{"formula": "YSc₄AlN₆", "sg": "Pm, no. 6", "xc": "DFT-PBEsol", "mixing energy relative to YSc₅N₆ and YAl₅N₆ in the P2/m structure [meV/atom]": 52.03}